Calculated properties

Si/Ti-terminated TiSi(210) with one Si atom 5.0 Å below the surface replaced by Mo, setting with a > c > b
functional: r²SCAN+rVV10 on rescaled rev-vdW-DF2 geometries
remark: the same calculation in rev-vdW-DF2 missed its lab check on pure metals
substitution energy (Mo taken from solid Mo, Si returned to solid Si): 3.00 eV

gallium replacing one silicon atom in the topmost atomic plane of the cobalt/silicon-terminated (110) surface of CoSi₂
functional: r²SCAN+rVV10 on rescaled rev-vdW-DF2 geometries
remark: the same calculation in rev-vdW-DF2 missed its lab check on pure metals
substitution energy (Ga taken from gaseous GaH3 minus 3/2 H2, Si returned to solid Si): -1.38 eV
segregation energy (from the like site 3.8 Å deep, negative if this site is favored): -0.51 eV

Ru substituted for one Ta atom 0.6 Å beneath the N-terminated (101̄1) surface of ε-TaN
functional: RPBE on rescaled rev-vdW-DF2 geometries
remark: the same calculation in rev-vdW-DF2 missed its lab check on pure metals
substitution energy (Ru taken from solid Ru, Ta returned to solid Ta): 1.92 eV
segregation energy (from the like site 3.7 Å deep, negative if this site is favored): -2.12 eV

substitutional H at the Al site 5.5 Å below the Al-terminated γ-TiAl(110) surface, indices of the four-atom cell, H sits at the side of the vacancy, whose formation is included
functional: RPBE on rescaled rev-vdW-DF2 geometries
remark: the same calculation in rev-vdW-DF2 missed its lab check on pure metals
substitution energy (H taken from gaseous ½ H2, Al returned to solid Al): 2.11 eV

Ag in place of one Ti atom 0.2 Å below the TiN(100) surface, Ag relaxes off the site
functional: BEEF-vdW on rescaled rev-vdW-DF2 geometries
remark: the same calculation in rev-vdW-DF2 missed its lab check on pure metals
substitution energy (Ag taken from solid Ag, Ti returned to solid Ti): 4.37 eV
segregation energy (from the like site 4.2 Å deep, negative if this site is favored): -2.29 eV

Pd-for-Zr substitution in amorphous Zr₄₁Si₁₁N₄₈, site average
functional: PBEsol on r²SCAN geometries
remark: not checked against measurements; a learned potential made the glass
substitution energy (against bulk Pd and bulk Zr): 3.20 eV

Nb in place of one Rh atom in the top plane of the Rh(100) surface
functional: r²SCAN+rVV10 on rescaled rev-vdW-DF2 geometries
remark: the same calculation in rev-vdW-DF2 missed its lab check on pure metals
substitution energy (Nb taken from solid Nb, Rh returned to solid Rh): -1.53 eV
segregation energy (from the like site 3.7 Å deep, negative if this site is favored): 0.22 eV

substitutional S at the Ti site 0.2 Å below the Si/Ti-terminated Ti₅Si₃(0001) surface, optimized geometry has S off its nominal site
functional: BEEF-vdW on rescaled rev-vdW-DF2 geometries
remark: the same calculation in rev-vdW-DF2 missed its lab check on pure metals
substitution energy (S taken from gaseous H2S minus H2, Ti returned to solid Ti): -0.83 eV
segregation energy (from the like site 5.1 Å deep, negative if this site is favored): -1.42 eV

Au-for-Nb substitution in amorphous NbN, site average
functional: r2SCAN meta-GGA
remark: not checked against measurements; a learned potential made the glass
substitution energy (against bulk Au and bulk Nb): 3.15 eV

Sc_Ir in the first atomic plane of stepped Ir(211)
functional: r²SCAN+rVV10 on rescaled rev-vdW-DF2 geometries
remark: the same calculation in rev-vdW-DF2 missed its lab check on pure metals; run without spin, though it may be magnetic
substitution energy (Sc taken from solid Sc, Ir returned to solid Ir): -3.40 eV
segregation energy (from the like site 4.6 Å deep, negative if this site is favored): -1.31 eV

Ni in place of one Ti atom in the top plane of the Ti(0001) surface
functional: r²SCAN+rVV10 on rescaled rev-vdW-DF2 geometries
remark: the same calculation in rev-vdW-DF2 missed its lab check on pure metals; magnetic, but relaxed without spin
substitution energy (Ni taken from ferromagnetic solid Ni, Ti returned to solid Ti): -0.58 eV
segregation energy (from the like site 4.5 Å deep, negative if this site is favored): -0.54 eV

Nb-for-Zr substitution in amorphous Cu₅₀Zr₅₀, site average
functional: RPBE on r²SCAN geometries
remark: not checked against measurements; a learned potential made the glass; only 1 site gave a value
substitution energy (against bulk Nb and bulk Zr): 0.63 eV